Computed values

Compound & Symmetry & Method & Result \\
\hline
AgTaS$_{3}$ & Pnma & DFT (r2SCAN) & mean Bader charge on silver atoms 0.43 e; mean Bader charge on tantalum atoms 2.14 e; mean Bader charge on sulfur atoms -0.86 e \\
C$_{15}$H$_{9}$BrN$_{2}$O$_{3}$S & P-1 & hybrid DFT (HSE06) & computed smallest valence-to-conduction band separation at the same k-point 2.95 eV; computed band gap with SOC 2.93 eV \\
Sc$_{3}$Ag$_{4}$Ge$_{2}$Si$_{2}$ & Immm & DFT (r2SCAN) & volume 18.0 Å3/atom \\
MgP4O11 & P21/c & DFT (r2SCAN) & elastic tensor component C$_{44}$ 38.9 GPa; elastic tensor component C$_{55}$ 19.6 GPa; elastic tensor component C$_{66}$ 19.8 GPa; elastic tensor component C$_{15}$ 3.5 GPa; elastic tensor component C$_{25}$ -5.2 GPa; elastic tensor component C$_{35}$ 11.5 GPa \\
C$_{8}$H$_{16}$CdCl$_{4}$N$_{6}$ & P-1 & r²SCAN+rVV10 shifted to the HSE06 gap & static index of refraction (electronic only) 1.72; ε$_{inf}$ 2.95; 589 nm refractive index 1.74; double refraction at long wavelengths 0.077; double refraction for 589 nm light 0.081; Abbe no. 48 \\
FeNi3Pt12 & P4/mmm & DFT (r2SCAN) & DOS at the Fermi level 1.25 per eV per atom \\
BaCa7 & Fm-3m & DFT (r2SCAN) & G 8.9 GPa; modulus of elasticity 22.4 GPa; Poisson's ratio (μ) 0.26; D$_{calc}$ 1.89 g/cm^3; bulk modulus −V(∂P/∂V) 15.5 GPa; universal anisotropy index A^U 3.6 \\
Mg$_{2}$HfPd$_{3}$ & Cmmm & DFT (r2SCAN) & worst-axis ρ$_{0λ}$ 23.3 ×10⁻¹⁶ Ω m² \\
K$_{2}$CaP$_{2}$O$_{6}$ & C2/m & DFT (r2SCAN) & computed smallest valence-to-conduction band separation at the same k-point 6.31 eV \\
Cu$_{3}$Se$_{2}$ & P-42$_{1}$m & DFT (r2SCAN) & perceptual lightness L* 51; CIELAB a* (+ red, − green) 2; colour coordinate b* -9; C* 9 \\
beta-BaAlF$_{5}$ & - & r²SCAN+SOC & valence-band spin splitting Δ$_{v}$ 0.00 meV; valence-band linear Rashba/Dresselhaus spin-splitting coefficient 0.00 eV Å; conduction band spin-splitting energy 0.00 meV; conduction-band spin-splitting constant α 0.00 eV Å \\
Ag$_{2}$As$_{3}$ & C2/m & DFT (r2SCAN) & splitting of the top two valence bands 0.02 eV \\
YAgBi$_{2}$S$_{5}$ & Cmc2$_{1}$ & r²SCAN+rVV10 & average Bader volume of Ag 20.3 Å3; average Bader volume of Y 14.6 Å3; average Bader volume of Bi 24.3 Å3; average Bader volume of S 27.3 Å3 \\
KFeTiS3 & Cmcm & DFT (r2SCAN) & per-atom electron population of the occupied K(3p) states 6.0; centre of gravity of the occupied K 3p states with respect to the top of the valence band -14.72 eV; per-atom electron population of the occupied Fe(3d) states 6.5; centre of gravity of the occupied Fe 3d states with respect to the top of the valence band -3.56 eV; per-atom electron population of the occupied Ti(3d) states 2.8; centre of gravity of the occupied Ti 3d states with respect to the top of the valence band -2.78 eV \\
Ni$_{3}$CuC & Pm-3m & DFT (r2SCAN) & on-site magnetic moment m_Ni 0.26 Bohr magnetons; on-site magnetic moment m_C 0.05 Bohr magnetons \\
Cu$_{7}$Ag & P-1 & DFT (r2SCAN) & small-sphere absorption in water over the 400–700 nm range 29 μm²/μm³; small-sphere absorption in water over the 700–1350 nm range 1.0 μm²/μm³ \\